The reaction Mg-O + H2 → Mg-H + H-O of one molecule with one Mg-O bond in non-crystalline MgSiO$_3$ (at one 1.91 Å bond picked for a low transition state, with the attacked Mg bonded to 5 O, and the leaving O to 1 Si and 2 Mg at angles of 88° and 170° to the bond, at the transition state) was studied in r²SCAN+rVV10 (remark: a learned potential made the glass; other bonds change too; the attacked bond doesn't fully break), where its Bader charge of the attacked Mg equals 1.68 e, its Bader charge of the leaving O equals -1.54 e, its Bader charge of the molecule's attacking H equals -0.70 e and its Bader charge of the transferred H equals 0.64 e.